Simulation summary

| Crystal | Space group | System | Method | Remark | Result |
|---|---|---|---|---|---|
| orthorhombic Al1 V2 | No. 63 | - | PET-OMat-S (machine-learned potential) | - | average volume per atom 14.0 Å3/atom |
| tetragonal I4 K2 Se1 | No. 139 | - | SevenNet-0 (machine-learned potential) | without LO-TO splitting | highest Γ-point phonon frequency 148 cm⁻¹ |
| monoclinic F1 H1 K1 | No. 12 | - | GGA-PBEsol | - | static relative permittivity 4.8 |
| tetragonal Cd1 O1 Sc2 Zr1 | No. 123 | - | GGA-PBEsol | - | formation energy -1.39 eV per atom |
| orthorhombic Mn1 O3 Sr2 | No. 71 | ε_[010] = -0.5%, uniaxial | GGA-PBEsol | - | lowest zone-centre optic mode frequency (negative when imaginary) 126.8 cm⁻¹ |
| YGaSe3 | P3m1 | - | mBEEF | - | calculated lowest direct bandgap 0.670 eV |
| rhombohedral O12 Te1 Y6 | No. 148 | - | r²SCAN | - | formation energy -3.41 eV per atom |
| orthorhombic Cd4 Pb1 S3 Se2 | No. 44 | - | r²SCAN | - | lowest zone-centre optic mode frequency (negative when imaginary) 23.16 cm⁻¹ |
| monoclinic Cd3 Pb1 S4 | No. 8 | (100) in-plane biaxial strain of +2% | HSE | - | lowest zone-centre optic mode frequency (negative when imaginary) 27.58 cm⁻¹ |
| hexagonal Cu2 Sn2 Y1 Zr1 | No. 187 | - | PET-MAD-S 1.6 (machine-learned potential) | - | lowest zone-centre optic mode frequency (negative when imaginary) 93.20 cm⁻¹ |
| cubic Mn3 Ru1 | No. 221 | - | GAM | doubtful: a missing or small moment may come from starting with too little spin, or none | formation energy 0.51 eV per atom |
| rhombohedral Al1 As3 In3 P1 | No. 160 | ε_[1-100] = -1.5%, uniaxial | MACE-MPA-0 (machine-learned potential) | without LO-TO splitting | highest Γ-point phonon frequency 333 cm⁻¹ |
| PdNi3Si4 | Amm2 | +2% biaxial strain in the (100) plane, other dimensions held | optPBE-vdW | - | electronic density of states near the Fermi level (within about 0.2 eV) 0.325 states/eV per atom; E(ε) − E(0) 10.63 meV per atom; half-trace of the in-plane stress tensor (compression negative) 6.332 GPa |
| triclinic Br1 Cs1 F3 O1 Ta1 | No. 1 | - | r2SCAN+D3(BJ) | - | incompressibility 14 GPa |
| monoclinic Mg1 Pb2 Se4 Sn1 | No. 10 | in the Pb2CdSnSe4 lattice | MACE-MPA-0 (machine-learned potential) | - | lowest zone-centre optic mode frequency (negative when imaginary) 24.77 cm⁻¹ |
| trigonal Cd1 Cl6 In1 Tl1 | No. 149 | - | HSE | without LO-TO splitting | highest Γ-point phonon frequency 267 cm⁻¹ |